PBEsol + Boltzmann transport gives fcc Ir(100) dosed at random with N to 7.6 atoms/nm² and then annealed (averaged over 2 independent structures, in-plane cell area 118 Å²) (remark: the same calculation in r2SCAN missed its lab check) a 1 − p, with p the Fuchs specularity parameter (0 for specular reflection) of 0.858 and a thickness-normalized surface resistivity contribution, Δρ·t per surface, thick film of 6.30 μΩ cm nm.

PBEsol ΔSCF on r²SCAN geometries predicts that Ge on Si's site next to Sn on Si's site in alpha-quartz SiO2 (P3221) (charge 0, atom: O with 1 Ge at 1.74 Å and 1 Sn at 1.92 Å, 1.7 Å from the defect) (remark: such values missed their lab check) has an O 1s core-level binding energy shift from the defect-free crystal of -0.59 eV.

scalar-relativistic r²SCAN predicts that an isolated pair of neutral Ni and Zn atoms (lowest electronic state found, head-on collision, by centre-of-mass energy) (remark: not checked against measurements) has a r_min(E = 1 eV) of 1.804 Å, a r_min(E = 3 eV) of 1.661 Å, a r_min(E = 10 eV) of 1.445 Å, a r_min(E = 30 eV) of 1.225 Å, a r_min(E = 100 eV) of 0.979 Å and a r_min(E = 300 eV) of 0.762 Å.

DFT (LDA) gives a bilayer of MoSSe (Se-Mo-S from the bottom) on MoSe2 sliding from AbA BcB to AbA CaC stacking (stacking sequence read from the bottom up, capital letters denote anions, lattice-matched by strain) (remark: not checked against measurements) a lattice constant of 3.211 Å, a change in the potential step ΔV = V(vacuum above) − V(vacuum below) of 120.5 mV, a 2D switchable OOP polarization (half the absolute change in dipole moment per area) of 0.533 pC/m, an energy barrier along the sliding pathway from the AbA CaC-stacked structure of 19.63 meV per unit cell, an activation energy per unit area for sliding away from the AbA CaC registry of 2.197 meV Å⁻² and a sliding barrier (out of AbA BcB stacking) of 18.20 meV per unit cell.

DFT-PBEsol gives Y-doped monoclinic HfO2 (P21/c) with Y on 6.25% of cation sites and charge-compensating vacancies on 1.56% of O sites (in-plane cell vectors of the polar phase's (001) plane scaled by +3% biaxial strain, own orientation of lowest energy, one special quasi-random Hf30Y2O63 cell) (remark: not checked against measurements) a mean static dielectric constant at fixed strain of 18.5, a clamped static ε⊥ with the long axis and the twofold axis in-plane of 20.3, an ε∞ (mean) of 4.86, a smallest principal value of εr^S (static) of 15.9, an intermediate principal clamped static permittivity ε^S of 19.2 and a highest principal component of the static clamped-strain permittivity of 20.4.

r²SCAN on PBEsol geometries gives randomly placed W vacancies in W2N (I41/amd) (6.2 per 100 lattice sites, or 9% of the W sites) an approx. W share of PDOS(EF) of 93 % and an approx. N share of PDOS(EF) of 7 %.

hybrid DFT (HSE06) predicts that a vacancy on the hafnium sublattice (V_Hf) in ordered Hf0.5Zr0.5O2 (Pc) (polar orthorhombic phase, Hf and Zr in alternate (001) planes, charge -1, spin 1/2, about C1 symmetry, nucleus: Zr with 7 O at 2.04 to 2.29 Å, 5.12 Å from the atom with the most spin) (remark: the state is in doubt; the isotropic part is numerically unsure by about 3 MHz; the isotropic part lacks core polarization) has a ⁹¹Zr principal hyperfine coupling constant of smallest magnitude of -0.31 MHz, an intermediate-magnitude principal value of the ⁹¹Zr hyperfine tensor of -0.32 MHz and a largest-magnitude principal value of the ⁹¹Zr hyperfine tensor of -0.57 MHz.

RPBE//rev-vdW-DF2 gives CCCC on Al-terminated θ-CuAl2(001) (remark: the same calculation in rev-vdW-DF2 missed its lab check) an E_f (vs. CH4(g), H2(g)) of 8.17 eV.

harmonic transition-state theory on r²SCAN+rVV10//rev-vdW-DF2 predicts that the reaction Ni(CH2CCH2)(Cp)* → Ni(Cp)* + CH2CCH2* on Si-terminated NiSi2(111) (remark: the same calculation in rev-vdW-DF2 missed its lab check on barriers; the barrier may be far too high, as the path may not begin at the reactant's lowest pose) has a log10 of the forward rate constant in s⁻¹ at 200 °C of 7.4, a log10 of the forward rate constant in s⁻¹ at 300 °C of 8.4, a log10 of the forward rate constant in s⁻¹ at 400 °C of 9.2 and a log10 kb (s⁻¹ per site, unit coverages) at 300 °C of 2.1.

r²SCAN ΔSCF on r²SCAN+rVV10 geometries gives a C atom (in CH3S; bonded to 3 H and S) of reacted MeSH (split into CH3S (on Zr) and H (on O)) on hydroxylated monoclinic ZrO2(-111), with 4.5 bridging OH per nm² (coverage 0.75 per nm²) (remark: not checked against measurements; other products may be lower) a core-level C 1s binding-energy shift (relative to C bonded to 3 H and S in gaseous MeSH) of -2.14 eV, an initial-state part of the C 1s shift (relative to C bonded to 3 H and S in gaseous MeSH) of -0.61 eV and a final-state (screening) part of the C 1s shift (relative to C bonded to 3 H and S in gaseous MeSH) of -1.53 eV.

rev-vdW-DF2 gives an R-type WSe2 homobilayer with AbA BcB stacking (in-plane lattice strained +2% along both axes, site letters run upward, cations lowercase and anions uppercase) (remark: not checked against measurements; sensitive to the choice of valence shells) an interlayer separation measured between the facing planes of atoms of 3.151 Å.

r²SCAN molecular dynamics gives the recoil ejection of SiCl from the surface of pristine Si(100) in the p(2×2) buckled-dimer reconstruction after an uptake of 3.4 HCl nm⁻² (COM kick to SiCl along the outward normal, E_recoil = 10.13 eV, 3 Si-Si bonds to slab, group's Si at depth 1.95 Å from topmost atom, A_cell = 1.18 nm², T = 0 K, one run) a net restoring force F acting on the recoiling SiCl at 9.46 fs of 3.53 eV/Å, a net restoring force F acting on the recoiling SiCl at 19.58 fs of 4.86 eV/Å, a net restoring force F acting on the recoiling SiCl at 32.64 fs of 3.84 eV/Å, a net restoring force F acting on the recoiling SiCl at 47.73 fs of 1.96 eV/Å, a net restoring force F acting on the recoiling SiCl at 65.33 fs of 1.72 eV/Å and a net restoring force F acting on the recoiling SiCl at 85.13 fs of 1.28 eV/Å.